| crystal | symmetry | case | functional | remark | total magnetic moment change ΔM upon vacancy formation [Bohr magnetons] |
|---|---|---|---|---|---|
| Ga2GeTe | I-42d, no. 122 | neutral Te vacancy defect | DFT-r2SCAN | - | 0.00 |
| W2NdKO8 | C2/m, no. 12 | neutral W vacancy defect | DFT-r2SCAN | 4f moments left out | 0.00 |
| IrNd2 | Pnma, no. 62 | neutral Ir vacancy defect | DFT-r2SCAN | 4f moments left out | 0.00 |
| Ca3PtN | Pnma | neutral N vacancy | DFT-r2SCAN | - | 0.00 |
| beta-Si3N4 | P63/m | neutral N vacancy | DFT-r2SCAN | - | 1 |
| AlCdAgTe3 | I-42d, no. 122 | neutral Cd vacancy defect | r2SCAN+rVV10 | - | 0.00 |
| SrCoRuO5 | C2/c | neutral O vacancy | DFT-r2SCAN | - | 0.00 |
| K3SbS3 | P213, no. 198 | neutral S vacancy defect | DFT-r2SCAN | - | 0.00 |